- Gd₂LuNi₉ [R3m, rhombohedral]: DFT (r2SCAN) spin polarization of the current (negative for minority spin) 10 %, lowest intraband plasma frequency over all polarization directions 2.24 eV, plasma frequency maximized over polarization directions 2.50 eV, ρλ 20.5 10⁻¹⁶ Ω m², resistivity times electron mean free path along the axis where the product is smallest 19.5 10⁻¹⁶ Ω m², ρ × λ (worst-case axis) 22.7 10⁻¹⁶ Ω m²
- MgIr₂ [P6₃/mmc, hexagonal]: DFT (r2SCAN) spin polarization of the current (negative for minority spin) 0.00 %, lowest intraband plasma frequency over all polarization directions 4.14 eV, plasma frequency maximized over polarization directions 4.63 eV, ρλ 11.1 10⁻¹⁶ Ω m², resistivity times electron mean free path along the axis where the product is smallest 10.9 10⁻¹⁶ Ω m², ρ × λ (worst-case axis) 11.5 10⁻¹⁶ Ω m²
- Y2Cu3Si [Pmm2]: DFT (r2SCAN) spin polarization of the current (negative for minority spin) 0.00 %, lowest intraband plasma frequency over all polarization directions 4.03 eV, plasma frequency maximized over polarization directions 5.67 eV, ρλ 12.0 10⁻¹⁶ Ω m², resistivity times electron mean free path along the axis where the product is smallest 8.6 10⁻¹⁶ Ω m², ρ × λ (worst-case axis) 14.9 10⁻¹⁶ Ω m²
- ThCr2Si2-type LaCo2Si2 [I4/mmm]: DFT (r2SCAN) spin polarization of the current (negative for minority spin) 0.00 %, lowest intraband plasma frequency over all polarization directions 3.21 eV, plasma frequency maximized over polarization directions 4.02 eV, ρλ 15.8 10⁻¹⁶ Ω m², resistivity times electron mean free path along the axis where the product is smallest 12.4 10⁻¹⁶ Ω m², ρ × λ (worst-case axis) 18.2 10⁻¹⁶ Ω m²
- Ir₃Si [I4/mcm, tetragonal]: DFT (r2SCAN) spin polarization of the current (negative for minority spin) 0.00 %, lowest intraband plasma frequency over all polarization directions 2.42 eV, plasma frequency maximized over polarization directions 2.80 eV, ρλ 19.5 10⁻¹⁶ Ω m², resistivity times electron mean free path along the axis where the product is smallest 18.5 10⁻¹⁶ Ω m², ρ × λ (worst-case axis) 20.1 10⁻¹⁶ Ω m²
- BaIr₃Ge₂ [P6/mmm, hexagonal]: DFT (r2SCAN) spin polarization of the current (negative for minority spin) 0.00 %, lowest intraband plasma frequency over all polarization directions 2.90 eV, plasma frequency maximized over polarization directions 7.75 eV, ρλ 16.0 10⁻¹⁶ Ω m², resistivity times electron mean free path along the axis where the product is smallest 7.6 10⁻¹⁶ Ω m², ρ × λ (worst-case axis) 35.9 10⁻¹⁶ Ω m²
- Ni2MnGa [Fm-3m]: DFT (r2SCAN) spin polarization of the current (negative for minority spin) 61 %, lowest intraband plasma frequency over all polarization directions 6.73 eV, plasma frequency maximized over polarization directions 6.73 eV, ρλ 7.1 10⁻¹⁶ Ω m², resistivity times electron mean free path along the axis where the product is smallest 7.1 10⁻¹⁶ Ω m², ρ × λ (worst-case axis) 7.1 10⁻¹⁶ Ω m²
- HfRh [Pm-3m, cubic]: DFT (r2SCAN) spin polarization of the current (negative for minority spin) 0.00 %, lowest intraband plasma frequency over all polarization directions 7.14 eV, plasma frequency maximized over polarization directions 7.14 eV, ρλ 6.2 10⁻¹⁶ Ω m², resistivity times electron mean free path along the axis where the product is smallest 6.2 10⁻¹⁶ Ω m², ρ × λ (worst-case axis) 6.2 10⁻¹⁶ Ω m²
- Mn₃Co₄Ga [I4/mmm, tetragonal]: DFT (r2SCAN) spin polarization of the current (negative for minority spin) 84 %, lowest intraband plasma frequency over all polarization directions 2.57 eV, plasma frequency maximized over polarization directions 3.00 eV, ρλ 16.9 10⁻¹⁶ Ω m², resistivity times electron mean free path along the axis where the product is smallest 15.1 10⁻¹⁶ Ω m², ρ × λ (worst-case axis) 22.0 10⁻¹⁶ Ω m²
- YFe3Al2 [Cmmm]: DFT (r2SCAN) spin polarization of the current (negative for minority spin) 82 %, lowest intraband plasma frequency over all polarization directions 4.08 eV, plasma frequency maximized over polarization directions 4.73 eV, ρλ 14.6 10⁻¹⁶ Ω m², resistivity times electron mean free path along the axis where the product is smallest 12.9 10⁻¹⁶ Ω m², ρ × λ (worst-case axis) 17.8 10⁻¹⁶ Ω m²
- orthorhombic IrSi: DFT (r2SCAN) spin polarization of the current (negative for minority spin) 0.00 %, lowest intraband plasma frequency over all polarization directions 1.84 eV, plasma frequency maximized over polarization directions 5.66 eV, ρλ 17.1 10⁻¹⁶ Ω m², resistivity times electron mean free path along the axis where the product is smallest 8.2 10⁻¹⁶ Ω m², ρ × λ (worst-case axis) 67.6 10⁻¹⁶ Ω m²
- Fe₃Co₇ [P4/mmm, tetragonal]: DFT (r2SCAN) spin polarization of the current (negative for minority spin) 69 %, lowest intraband plasma frequency over all polarization directions 6.88 eV, plasma frequency maximized over polarization directions 6.91 eV, ρλ 7.5 10⁻¹⁶ Ω m², resistivity times electron mean free path along the axis where the product is smallest 6.7 10⁻¹⁶ Ω m², ρ × λ (worst-case axis) 9.9 10⁻¹⁶ Ω m²